Calculated properties

TiO2 [P42/mnm], rutile-type structure, in shear on (010) along [001], other stresses relaxed by r2SCAN meta-GGA (remark: not checked against measurements; in r2SCAN an instability sets in before the peak) → engineering shear strain γ at the ideal shear strength 33.4 %
KTaO3 [Pm-3m], cubic perovskite structure, in shear on (110) along [1-10], other stresses relaxed by DFT (PBEsol) (remark: not checked against measurements; in r2SCAN an instability sets in before the peak) → engineering shear strain γ at the ideal shear strength 28 %
ZrS2 [P-3m1], 1T, shear along [-1100] on (0001), with the other stress components fully relaxed by r2SCAN+rVV10 (remark: not checked against measurements; the indices depend on the axes' setting, which may be turned 180° about c from the usual one) → engineering shear strain γ at the ideal shear strength 12.2 %
Mo2C [Pbcn], ζ-Fe2N-type (a < c < b), shear on the (010) plane in the [100] direction, all other stress components relaxed by r2SCAN meta-GGA (remark: not checked against measurements; in r2SCAN an instability sets in before the peak) → engineering shear strain γ at the ideal shear strength 24.5 %
TiAl [P4/mmm], L1₀, (001)[100] shear, other stresses relaxed by r2SCAN meta-GGA (remark: not checked against measurements; run without spin, though a magnetic state lies lower at the highest stress; in r2SCAN an instability sets in before the peak) → engineering shear strain γ at the ideal shear strength 21 %
Ni3Sn4 [C2/m], Ni3Sn4-type structure, axes b < c < a, β = 105°, in shear on (001) along [010], other stresses relaxed by r2SCAN meta-GGA (remark: not checked against measurements) → engineering shear strain γ at the ideal shear strength 17 %
Ti2AlN [P63/mmc], MAX-phase structure, in shear on (0001) along [1-100], other stresses relaxed by r2SCAN meta-GGA (remark: not checked against measurements) → engineering shear strain γ at the ideal shear strength 12.2 %
IrAl3 [P63/mmc], Na3As-type phase, under pure shear stress on (11-20) along [1-100] by DFT (PBEsol) (remark: not checked against measurements) → engineering shear strain γ at the ideal shear strength 17.5 %